Calculated properties

With RPBE//rev-vdW-DF2, we obtain for the reaction Rh(CH2CHCHCH2)(Cp)* → Rh(CH2CHCHCH2)* + (Cp)* on Rh(211) precovered with 7.9 NH per nm² (1.78 nm² surface supercell) (remark: the reactant is unbound in this method, so this means little) an activation energy from the adsorbed reactant of 2.10 eV.

With HSE06 on r2SCAN geometries, we obtain for a Ga atom (bonded to 4 O; 3.66 Å from the defect) at an O vacancy holding two H (charge +2; as one H on metal and a hydroxyl; the missing O was bonded to 3 Ga; nearest metals Ga at 1.8 Å, Ga at 2.1 Å, Ga at 2.1 Å, Ga at 3.1 Å and Ga at 3.6 Å) in amorphous In-Ga-O with In:Ga = 1:5 (remark: such values missed their lab check; a learned potential made the glass) a ⁷¹Ga NMR quadrupolar coupling parameter C_Q of 20.6 MHz.

Calculations on an F-decorated As vacancy near the Al₂O₃ interface on the As-terminated In₀.₅Ga₀.₅As(001) surface (d = 1.1 Å into In₀.₅Ga₀.₅As, interface 1: upper As-term. In₀.₅Ga₀.₅As(001)/Al₂O₃) with DFT-HSE06 (remark: one site in one model; this method missed its lab check) yield a (+2/0) charge transition level above the VBM of In₀.₅Ga₀.₅As of 0.51 eV.

Calculations on a Mn dopant on a Ga site in GaP with DFT-HSE06 (remark: may be too deep; less sure for a partly filled d or f shell; this method missed its lab check) yield a (-1/0) acceptor level above the valence band of 0.37 eV and a (-1/0) acceptor level below the conduction band of 1.89 eV. As measured, GaP (F-43m) has a defect level above the valence band of 400 meV (for Mn, acceptor, Mn3+ (d4)) and a defect level above the valence band of 388 meV (for Mn, acceptor).

With harmonic transition-state theory on optB88-vdW//rev-vdW-DF2, we obtain for CH₃C(CH₂)CH₃* dissociating to CH₃C(CH₂)CH₂* + H* on Al/Cu-terminated θ-CuAl₂(101) (remark: the same calculation in rev-vdW-DF2 missed its lab check on barriers; the surface itself rearranges) a log10 of the reverse rate coefficient in s⁻¹ per surface site at 300 °C, for unit coverages of the reacting species of 8.4.

Calculations on the Ge–Si oxidation reaction between HO₂⁻ and the Ge(SiH₃)F₂–SiH₃ molecular cluster model of SiGe in aqueous solution (stepwise oxidative pathway, 1 M etchant, 3 added explicit waters) with PBE0-D3(BJ)/SMD//B3LYP-D4 (remark: this method missed its lab check) yield a G(reactant complex) − G(separated reactants) at 25 °C of 15.6 kJ mol⁻¹, a Gibbs free energy of the first intermediate (adduct) relative to the separated reactants at 25 °C of 10.8 kJ mol⁻¹, a Gibbs energy of the second transition state relative to the separated reactants (Si-O forms and Ge-O breaks, 25 °C) of 19.7 kJ/mol, a relative Gibbs free energy of intermediate 2 vs. separated reactants, target bond still intact, at 25 °C of 1.9 kJ mol⁻¹, an I3 Gibbs energy relative to the reactant asymptote, bond broken with nothing substituted in its place, 25 °C of -36.7 kJ mol⁻¹ and a Gibbs energy of the fourth transition state relative to the separated reactants (Ge-O forms and O-O breaks, 25 °C) of -2.1 kJ/mol.

With DFT-r2SCAN, we obtain for Se on N's site in beta-Si3N4 (space group P63/m) (2c (on the threefold axis) N site, charge -1) an on-site IFC of Se (softest axis) of 9.3 eV/Å², an on-site force constant of Se along the intermediate principal axis of 23.0 eV/Å² and a largest eigenvalue of the on-site force-constant matrix of Se of 27.0 eV/Å².

With LC-ωPBE-D3(BJ)/SMD//B3LYP-D4, we obtain for Y–O bond cleavage in YF₂(H₂O)-OY(OH)₂(H₂O) (a cluster model of Y₂O₃) by H₂O₂ in aqueous solution with the reagent's O–O bond left intact (extra explicit waters: 3, etchant: 1 M, path: new group binds to the metal first) (remark: this method missed its lab check; includes the metal's uptake of water; the metal may hold too few waters; forms with a further bridge, which can be much lower, were left out) a G_rel of the product complex (25 °C, reference: infinitely separated reactants) of -67.2 kJ mol⁻¹.